Calculated properties

Compound & Symmetry & System & Theory & Remark & Result & experimental value \\
\hline
GeSi$_{2}$ & Imma & - & PET-OMat-S (machine-learned potential) & - & V/N 21.4 Å³/atom & - \\
Ge$_{4}$SiC$_{3}$ & P3m1 & - & LAK & - & near-Fermi-level density of states (DOS, window half-width ≈ 0.2 eV) 0.164 states/eV per atom & - \\
RbNaAg$_{4}$Au$_{2}$S$_{4}$ & C2/m & - & r²SCAN+D3(BJ) & doubtful: it includes the strain energy of another functional's geometry & heat of formation -0.41 eV atom⁻¹ & - \\
SnGe & P-6m2 & under uniaxial strain of -0.75% in the [0001] direction & r²SCAN+SOC & - & near-Fermi-level density of states (DOS, window half-width ≈ 0.2 eV) 0.026 states/eV per atom; elastic strain energy 0.609 meV per atom; uniaxial stress (tension positive) -0.908 GPa & - \\
rock salt hafnium(III) nitride & - & - & DFT-HSE06 & without LO-TO splitting & maximum zone-center phonon frequency (no LO-TO splitting) 508 cm^-1 & - \\
MgZn$_{7}$S$_{8}$ & P3m1 & - & DFT-PBEsol & - & heat of formation -0.90 eV atom⁻¹ & - \\
LaNi$_{2}$P$_{2}$ & I4/mmm & - & DFT-r2SCAN & - & ρλ figure of merit for c-axis transport 12.90 10⁻¹⁶ Ω m² & - \\
Sr$_{6}$Bi$_{3}$IBr$_{2}$ & C2/m & - & DFT-HSE06 & - & highest Γ-point phonon frequency of the simulation cell 133.8 cm^-1; ΔE$_{mix}$ vs. R-3m Sr$_{2}$BiI and R-3m Sr$_{2}$BiBr 3.697 meV per atom & - \\
Y$_{2}$ZnC & P6$_{3}$/mmc & - & HSEsol & - & calculated VBM–CBM gap 0.00 eV & - \\
Fe$_{2}$AgAl$_{3}$ & P4/mmm & - & N12 & - & near-Fermi-level density of states (DOS, window half-width ≈ 0.4 eV) 0.836 states/eV per atom; spin polarization around the Fermi energy -24.05 %; largest single-site spin moment (m$_{max}$) 0.290 μ_B & - \\
potassium metagallate & I-42d & - & PET-OMAD-S (machine-learned potential) & without LO-TO splitting & maximum zone-center phonon frequency (no LO-TO splitting) 743 cm^-1 & - \\
Cu3Au-type Mn$_{3}$Ge & - & under uniaxial strain of +2.4% in the [001] direction & r²SCAN+SOC & - & magnetization M 2.36 μB per atom & unstrained Mn3Ge (D0_22, I4/mmm): saturation moment per atom 0.23 μB (298 K, composition Mn3.4Ge) \\
KInO$_{2}$ & P6$_{3}$/mmc & - & N12 & - & calculated lowest direct bandgap 2.554 eV & - \\
Ca$_{2}$PbTe$_{3}$ & Immm & - & DFT-HSE06 & - & calculated VBM–CBM gap 2.19 eV & - \\
TiV$_{2}$SiC$_{4}$ & P3m1 & - & DFT-HSE06 & without LO-TO splitting & maximum zone-center phonon frequency (no LO-TO splitting) 811 cm^-1 & - \\
iridium diboride & Pmmn & - & DFT (LDA) & - & V/N 9.2 Å³/atom & - \\